Computed values

PBEsol run on FePt3Ni2 [P-1], C2/m configuration finished: density of states N(E) averaged over approximately E_F ± 0.4 eV = 1.095 states/eV per atom, near-E_F spin polarization = -39.58 %, max. atomic spin moment m_s = 2.983 μ_B
OFR2 run on NiNbGe2 [P4/nmm], without spin polarization (remark: doubtful: the average over energy may be far from the value at the Fermi level itself, and can even change the other way) finished: density of states N(E) averaged over approximately E_F ± 0.4 eV = 0.612 states/eV per atom
WC run on Pd8Sn3 [C2/m], +4.5% [100] uniaxial strain (remark: doubtful: the average over energy may be far from the value at the Fermi level itself, and can even change the other way) finished: density of states N(E) averaged over approximately E_F ± 0.4 eV = 0.472 states/eV per atom
r2SCAN run on RuAl2 [Pnma] finished: density of states N(E) averaged over approximately E_F ± 0.4 eV = 0.361 states/eV per atom, Voigt–Reuss–Hill shear modulus = 94.58 GPa, aggregate Young's modulus Y (VRH) = 241.0 GPa, ΔE relative to Fddd = 96.07 meV/atom, Voigt-Reuss-Hill Poisson ratio ν_VRH = 0.274, polycrystalline longitudinal sound velocity = 7.003 km/s
r²SCAN+rVV10 run on Hf2Ni12Si7 [P-3] finished: density of states N(E) averaged over approximately E_F ± 0.4 eV = 0.467 states/eV per atom
PBEsol run on TaNiP [Pnma] finished: density of states N(E) averaged over approximately E_F ± 0.4 eV = 0.345 states/eV per atom
PBEsol run on ordered Sn0.5Ge0.5AlP2 [Amm2], Amm2-ordered, unlike-pair fraction 0% finished: density of states N(E) averaged over approximately E_F ± 0.4 eV = 0.160 states/eV per atom, energy relative to the ordered Fmm2 structure = 2.135 meV/atom
PBEsol run on HfZrPt12In2 [I4/mmm], +4.5% biaxial strain in the (110) plane, other dimensions held finished: density of states N(E) averaged over approximately E_F ± 0.4 eV = 0.541 states/eV per atom, strain energy = 88.95 meV/atom, average in-plane stress (tensile positive) = 17.54 GPa
MS-PBEl run on Mn3Al5 [Cmmm], under biaxial strain of +1.5% in the (001) plane finished: density of states N(E) averaged over approximately E_F ± 0.4 eV = 0.424 states/eV per atom, max. atomic spin moment m_s = 2.822 μ_B
BEEF-vdW run on CoPdB2 [P21/c], +2% [010] uniaxial strain finished: density of states N(E) averaged over approximately E_F ± 0.4 eV = 0.485 states/eV per atom
vdW-DF2 run on WTaSi4C6 [P3m1] finished: density of states N(E) averaged over approximately E_F ± 0.4 eV = 0.308 states/eV per atom
r2SCAN run on Au6In5Bi [R32], +1.5% [1-100] uniaxial strain finished: density of states N(E) averaged over approximately E_F ± 0.4 eV = 0.349 states/eV per atom, strain energy = 0.463 meV/atom, applied uniaxial stress (σ > 0 for tension) = 0.528 GPa
PBEsol run on BaVO2H [P4/mmm] finished: density of states N(E) averaged over approximately E_F ± 0.4 eV = 0.485 states/eV per atom, max. atomic spin moment m_s = 1.013 μ_B
r2SCAN run on Pt2NiAgCo8 [P2/m], +2% [010] uniaxial strain, lateral dimensions fixed finished: density of states N(E) averaged over approximately E_F ± 0.4 eV = 0.750 states/eV per atom, near-E_F spin polarization = -65.62 %, max. atomic spin moment m_s = 2.135 μ_B, strain energy = 3.605 meV/atom, applied uniaxial stress (σ > 0 for tension) = 4.619 GPa
rev-vdW-DF2 run on ZrW3SSe7 [Cm] finished: density of states N(E) averaged over approximately E_F ± 0.4 eV = 0.397 states/eV per atom
r2SCAN run on Mo3InO9 [P6mm], +1.2% [0001] uniaxial strain finished: density of states N(E) averaged over approximately E_F ± 0.4 eV = 0.201 states/eV per atom, near-E_F spin polarization = 69.32 %, max. atomic spin moment m_s = 0.325 μ_B, strain energy = 0.331 meV/atom, applied uniaxial stress (σ > 0 for tension) = 0.866 GPa
r2SCAN run on Cd3HfRh8 [P3m1], lattice fixed to that of Mg3HfRh8 finished: density of states N(E) averaged over approximately E_F ± 0.4 eV = 0.691 states/eV per atom
HSEsol run on Sc3As4 [I-43d] finished: density of states N(E) averaged over approximately E_F ± 0.4 eV = 0.513 states/eV per atom
rev-vdW-DF2 run on AsO2 [Pmna] finished: density of states N(E) averaged over approximately E_F ± 0.4 eV = 0.044 states/eV per atom, Voigt–Reuss–Hill shear modulus = 22.47 GPa, aggregate Young's modulus Y (VRH) = 57.58 GPa, Voigt-Reuss-Hill Poisson ratio ν_VRH = 0.281
OFR2 run on Pd10InHgSe2 [I4/mmm], under biaxial strain of +2% in the (001) plane finished: density of states N(E) averaged over approximately E_F ± 0.4 eV = 0.388 states/eV per atom
LDA run on SbSeBr [P3m1], P3m1-ordered, unlike-pair fraction 25% finished: density of states N(E) averaged over approximately E_F ± 0.4 eV = 0.384 states/eV per atom
r²SCAN+D3(BJ) run on ordered VReSe2.5Te1.5 [P3m1] finished: density of states N(E) averaged over approximately E_F ± 0.4 eV = 0.523 states/eV per atom, near-E_F spin polarization = 32.15 %
LDA run on MoMnAs [P-43m] finished: density of states N(E) averaged over approximately E_F ± 0.4 eV = 0.488 states/eV per atom
PBEsol+SOC run on LaB6 [P4/mmm], lattice fixed to that of PuB6 finished: density of states N(E) averaged over approximately E_F ± 0.4 eV = 0.129 states/eV per atom
HSE06 run on SrNb2O5 [Cmmm] finished: density of states N(E) averaged over approximately E_F ± 0.4 eV = 0.156 states/eV per atom
r²SCAN+SOC run on Pd3Ni3Ag2AuSn6 [R3], under biaxial strain of +1% in the (10-10) plane finished: density of states N(E) averaged over approximately E_F ± 0.4 eV = 0.338 states/eV per atom
r2SCAN run on Ba2CaNb3O9 [P-3m1] finished: density of states N(E) averaged over approximately E_F ± 0.4 eV = 0.247 states/eV per atom
SG4 run on Mo15Ru [Pm-3m], lattice fixed to that of Ta15Ru finished: density of states N(E) averaged over approximately E_F ± 0.4 eV = 0.905 states/eV per atom
PBEsol run on Ba3Cu6SiGe2 [C2/m], +1.5% biaxial strain in the (001) plane finished: density of states N(E) averaged over approximately E_F ± 0.4 eV = 0.426 states/eV per atom, average in-plane stress (tensile positive) = 2.726 GPa
TASK run on Ag2CrO2 [P-3m1], spins parallel finished: density of states N(E) averaged over approximately E_F ± 0.4 eV = 0.337 states/eV per atom, near-E_F spin polarization = 86.46 %, max. atomic spin moment m_s = 2.921 μ_B
LDA run on Zr6FeCd5 [Immm] finished: density of states N(E) averaged over approximately E_F ± 0.4 eV = 0.845 states/eV per atom
r2SCAN run on CuPTe3 [P42/mnm] finished: density of states N(E) averaged over approximately E_F ± 0.4 eV = 0.482 states/eV per atom